Cu(001) deposited on rock salt-type NbC(001) was studied in r²SCAN+rVV10, where its interface separation energy equals 2.36 J m⁻², its W$_{ad}$ (capped at 2γ_metal) equals 2.36 J m⁻², its equilibrium contact angle equals 80.3 ° and its vertical distance across the interface equals 2.10 angstrom.
Within r²SCAN+rVV10, Cu$_{2}$CdSiS$_{4}$(110) [Pmn2$_{1}$] covered by FeF$_{2}$(110) [P4$_{2}$/mnm] is found to have a work of separation per unit area of 0.563 J m⁻², a d$_{min}$ (film–substrate) of 2.10 angstrom and an interface dipole of -0.180 eV.
Within r²SCAN+rVV10, MoO$_{2}$(010) [P2$_{1}$/c] covered by Na(100) [Im$\bar{3}$m], lattice match 2 is found to have a work of separation per unit area of 1.36 J m⁻², a d$_{min}$ (film–substrate) of 2.22 angstrom and a Φ(Na) − Φ(MoO$_{2}$) of -3.48 eV.
Sr$_{3}$V$_{2}$O$_{8}$(0001) [R$\bar{3}$m] covered by Zr$_{2}$N$_{2}$S(0001) [P6$_{3}$/mmc] was studied in r²SCAN+rVV10, where its work of separation per unit area equals 0.791 J m⁻², its d$_{min}$ (film–substrate) equals 2.07 angstrom and its interface dipole equals 3.11 eV.